{"compound": "Al3Cu3Ir", "space_group": "R3m", "method": "PET-MAD-S 1.6 (machine-learned potential)", "lowest optical phonon at the zone centre (negative if imaginary) [cm⁻¹]": 58.14}
{"compound": "silicon tetrafluoride", "space_group": "C2/c", "system": "+2% biaxial strain in the (001) plane, other dimensions held", "method": "r2SCAN+D3(BJ)", "mean electron mass [m_e]": 0.64}
{"compound": "CdCsP2Tl", "space_group": "C2/m", "method": "DFT-r2SCAN", "density [g/cm³]": 5.287, "mean distance to the nearest neighbour [Å]": 2.784, "lattice constant a [Å]": 14.57, "lattice constant b [Å]": 4.362, "lattice constant c [Å]": 10.37, "β of the conventional cell [°]": 102.9}
{"compound": "MnO8Sb2Sn", "space_group": "Cmmm", "method": "DFT-HSE06", "remark": "not the ground state", "energy of formation [eV/atom]": -1.57}
{"compound": "AuGaNb", "space_group": "P6_3/mmc", "method": "MS1", "energy of formation [eV/atom]": -0.33}
{"compound": "Au2CdS3SeSi", "space_group": "Cm", "method": "PET-OMat-S (machine-learned potential)", "remark": "doubtful: it relaxed to a cell whose proportions differ from the given one's by over 8%", "volume [Å³/atom]": 25.0}
{"compound": "As4O7S", "space_group": "P-1", "system": "at 4.5 GPa", "method": "r2SCAN+rVV10", "calculated smallest direct gap [eV]": 3.083}
{"compound": "LaTaO4", "space_group": "Cmc21", "system": "-1.5% uniaxial strain along [100]", "method": "DFT-r2SCAN", "longest distance from Ta to its first shell of neighbours [Å]": 2.118, "mean transverse strain [%]": 0.535}